{"formula": "W in place of one Ni atom in the top plane of the Ni-terminated δ-Ni2Si(100) surface", "case": "axes b < a < c", "xc": "BEEF-vdW on rescaled rev-vdW-DF2 geometries", "remark": "the same calculation in rev-vdW-DF2 missed its lab check on pure metals; run without spin, though it may be magnetic", "solute segregation energy (zero at the corresponding site 4.4 Å deep, negative where this site is more stable) [eV]": 1.10}
{"formula": "a 6-atom W cluster on θ-TaN(0001), with a full layer of NH in the places of the next N", "case": "lowest form found, unreacted with the surface", "xc": "DFT-PBEsol", "remark": "the same calculation in r2SCAN+rVV10 missed its lab check; a larger cell may hold a lower, longer shape; rests on an intact structure that is metastable against reacting with the surface; an idealized termination", "average adatom–adatom binding energy per atom of the cluster, isolated-adatom reference (positive = attractive) [eV]": 1.16, "detachment energy of one atom to an isolated adatom [eV]": 1.57, "E_f/atom, referenced to the bulk metal [eV]": 2.90, "energy released per atom on forming the adsorbed cluster from free gas-phase atoms (positive if exothermic) [eV]": 6.24, "dissociation energy into adsorbed 4-atom and 2-atom clusters [eV]": 1.98, "dissociation energy into adsorbed 3-atom and 3-atom clusters [eV]": 2.12}
{"formula": "silicon (Si)", "case": "complex formed by a substitutional zinc atom and copper in an interstitial position, charge -1, atom: Cu with 1 Zn at 2.30 Å and 9 Si at 2.51 to 2.89 Å, part of the defect", "xc": "HSE06 ΔSCF on r2SCAN geometries", "remark": "such values missed their lab check, which had only other elements; one k-point can split like atoms by about 0.3 eV", "Cu 2p XPS chemical shift vs. interstitial Cu (q = +1) [eV]": -1.14}
{"formula": "post-reaction complex of the gas-phase protolysis WF6 + H2O2 → W(OOH)F5 + HF", "case": "singlet", "xc": "ωB97X-D3(BJ)", "tungsten–fluorine distance for the bond that the reaction cleaves [angstrom]": 3.69, "W-F Mayer bond order (bond broken by the reaction)": 0.04, "hydrogen–oxygen distance for the bond that the reaction cleaves [angstrom]": 3.11, "H-O Mayer bond order (bond broken by the reaction)": 0.00, "d(W–O) for the bond formed by the reaction [angstrom]": 1.93, "Mayer bond order of the W–O bond formed in the reaction": 1.49}
{"formula": "gas-phase reaction CH3CH2C(O)CHCHCCH → CH2C(O)CHCHCCH + CH3", "xc": "a collision-limit estimate on r2SCAN-D4//PBE0-D3(BJ) with Lindemann falloff", "remark": "not checked against measurements", "lg(k_upper / s⁻¹) at 300 °C, 100 Pa of N2": -9.7}
{"formula": "amorphous indium zinc oxide with an atomic In:Zn ratio of 1:5", "case": "O atom (bonded to 4 Zn; to 5 Zn without the defect; 2.49 Å from the defect) at an O vacancy (charge +2; the missing O was bonded to 4 Zn; nearest metals Zn at 2.1 Å, Zn at 2.5 Å, Zn at 2.6 Å, Zn at 2.7 Å and Zn at 3.7 Å)", "xc": "LAK on r2SCAN geometries", "remark": "such values missed their lab check; a learned potential made the glass; includes a lasting rearrangement of the glass", "¹⁷O QCC (C_Q) [MHz]": 5.46}
{"formula": "bismuth ad-atom on a single freestanding sheet of 2H-phase MoSe2", "xc": "DFT-HSE06", "remark": "lacks dispersion, which matters here; such sites, shapes and spins missed their lab check", "nearest-neighbor distance of the Bi atom (to Se) in the 0 charge state [angstrom]": 3.82, "perpendicular height of the Bi atom above the sheet's outermost atomic plane for q = 0 [angstrom]": 3.31, "Bader charge of Bi for the defect in charge state 0 [e]": 0.07}
{"formula": "low-density amorphous InGaZnO4 (5.24 g/cm³)", "case": "In atom (bonded to 5 O; to 4 O without the defect; 2.82 Å from the defect) at an O vacancy holding one H (charge +1; as H on metal; the missing O was bonded to 2 In and 2 Zn; nearest metals Zn at 1.7 Å, In at 2.3 Å, Zn at 2.4 Å, In at 2.8 Å and Zn at 4.3 Å)", "xc": "HSE06 on r2SCAN geometries", "remark": "such values missed their lab check, which had only other elements; a learned potential made the glass; includes a lasting rearrangement of the glass; the sign means little, as η is near 1", "indium-115 quadrupolar coupling C_Q [MHz]": 247}